TiVO4 (Cmmm), (010) surface, 9.8 Å film by AM05 → calculated bandgap 0.00 eV
InNaO2 (10-10) surface (R-3m), 4.7 Å thick layer by DFT (PBE) → E_vac − EF 4.17 eV
Be4Se3S (P-43m) by DFT (PBE) → E_form -0.86 eV per atom
VZnF5 (C2/c) by DFT (PBEsol) → magnetic moment per atom 0.29 μB per atom
AlCuTe2 (11-20) surface (R-3m), 7.9 Å thick layer by DFT (r2SCAN) (remark: doubtful: it includes the strain energy of another functional's geometry) → E_surf 0.06 J/m²
NiSi2 (Fm-3m), Cu substituting for Ni, 12.5% Cu by DFT (LDA) → density of electronic states g(E) within roughly 0.4 eV on either side of the Fermi level 0.299 states/eV per atom
ordered Ga0.75Al0.25As0.75Sb0.25 (010) surface (Cm), 10.2 Å thick layer by HSE06@PBE → calculated bandgap 1.18 eV
ordered Hf0.4Zr0.2Ti0.4S2 (C2) by MACE-MPA-0+D3(BJ) (machine-learned potential) → cell volume per atom 20.6 Å³ per atom